{"formula": "YPt2In3", "sg": "P6/mmm", "xc": "DFT-r2SCAN", "average Bader charge of Y [e]": 1.76, "average Bader charge of Pt [e]": -1.23, "average Bader charge of In [e]": 0.23}